| crystal | symmetry | case | method | remark | result |
|---|---|---|---|---|---|
| copper(II) aluminate | P-42m, tetragonal | - | MACE-MPA-0 (machine-learned potential) | - | bulk modulus 103 GPa |
| CsGeSb | P6_3mc, hexagonal | - | MACE-MPA-0 (machine-learned potential) | - | elastic constant C44 17.68 GPa; Poisson's ratio (Hill average) 0.270; longitudinal speed of sound in a polycrystal 3.379 km/s; transverse speed of sound in a polycrystal 1.896 km/s; elastic Debye temperature 190.5 K |
| In4AlN3As2 | Cm | -2% uniaxial strain along [010] | r2SCAN | - | longest distance from Al to its first shell of neighbours 2.018 Å; mean transverse strain 0.719 % |
| ZrNb3Mo3Al | R3, rhombohedral | - | HSE06 | doubtful: it includes the strain energy of another functional's geometry | formation energy -0.1 eV/atom |
| C4H6Cl10Ge4 | P-1 | - | LDA | - | electron effective mass 1.89 m_e |
| Ti2MoGe6 | C222, orthorhombic | - | PBEsol | - | formation energy -0.4 eV/atom |
| Ca3FeNb2O9 | P-3m1, trigonal | - | r2SCAN | - | volume 12 Å³/atom |
| Ti2V2C3 | R3m, rhombohedral | - | PET-OMAD-S (machine-learned potential) | without LO-TO splitting | highest zone-center phonon 780 cm-1 |
| Zr3Ru2Pt | P4/mmm, tetragonal | - | PBEsol+DMFT | - | largest lasting moment of a d shell in the paramagnet 0.047 μB; largest instantaneous moment of a d shell 1.485 μB; mass enhancement of the quasiparticles 1.041 |
| TlCrIO6 | C2, monoclinic | up-up-down spin configuration | r2SCAN | - | magnetic moment 0.1 μB/atom |
| In2AlP2As | P3m1 | +1.6% biaxial strain in the (0001) plane | r2SCAN | - | volume 25 Å³/atom |
| Ti2CuAl2 | I4mm, tetragonal | (001)-plane biaxial strain: -1% | vdW-DF3-opt1 | - | density of states within about 0.2 eV of the Fermi level 0.676 states/eV per atom |
| Hg3CdS4 | P-43m, cubic | - | r2SCAN | - | volume 26 Å³/atom |
| Pb2CN2Cl2 | C2/m | - | MACE-MPA-0 (machine-learned potential) | doubtful: it relaxed to a cell whose proportions differ from the given one's by over 8%; without LO-TO splitting | highest zone-center phonon 2024 cm-1 |
| Mn2SnGe | I4mm, tetragonal | - | HISS | doubtful: the run may have ended in a false, metastable or unconverged electronic or spin state | volume 15 Å³/atom |
| SrAsH | R3m | -0.75% biaxial strain in the (0001) plane | r²SCAN+rVV10 | - | theoretical smallest direct gap 1.880 eV |